DFT results

formula & system & theory & remark & C_Q(¹⁷O) [MHz] & asymmetry parameter η of the electric field gradient tensor \\
\hline
amorphous InGaZnO$_{4}$ generated with a cooling rate of 270 K/ps & O atom (bonded to 3 In; 3.84 Å from the defect) at interstitial H (charge +1; as a hydroxyl; nearest metals Ga at 2.3 Å, In at 2.5 Å, Ga at 2.5 Å, Zn at 2.6 Å and Ga at 2.7 Å) & DFT-r2SCAN & such values missed their lab check; a learned potential made the glass & 4.38 & 0.14 \\